Within r2SCAN, Ba2SrSb2AsP3 in Cm is found to have an average Sb-site bond length (4 nearest neighbors) of 2.849 Å.
Within r2SCAN, GaAl2SbP2 in Cm is found to have an average Sb-site bond length (4 nearest neighbors) of 2.626 Å.
Within r2SCAN, In2Al2SbAs3 in Cm is found to have an average Sb-site bond length (4 nearest neighbors) of 2.710 Å.
Within HSE06, In3AlSb3As in Cm is found to have an average Sb-site bond length (4 nearest neighbors) of 2.785 Å.
BaHfSb2O8 in C2/m was studied in r2SCAN, where its average Sb-site bond length (4 nearest neighbors) equals 1.875 Å.
In3AlSbAs3 in Cm was studied in r2SCAN, where its average Sb-site bond length (4 nearest neighbors) equals 2.758 Å.
GaSb4As5 in Cm was studied in r2SCAN, where its average Sb-site bond length (4 nearest neighbors) equals 2.982 Å.
Within r2SCAN, Hg2Ge2Sb3As in C2 is found to have an average Sb-site bond length (4 nearest neighbors) of 2.733 Å.
Within PBEsol, Ga2AlN2Sb in Cm is found to have an average Sb-site bond length (4 nearest neighbors) of 2.793 Å.
MgCd2SbClI2 in Pm was studied in r2SCAN, where its average Sb-site bond length (4 nearest neighbors) equals 2.720 Å.
AlB5Sb5As in Pm was studied in r2SCAN, where its average Sb-site bond length (4 nearest neighbors) equals 2.328 Å.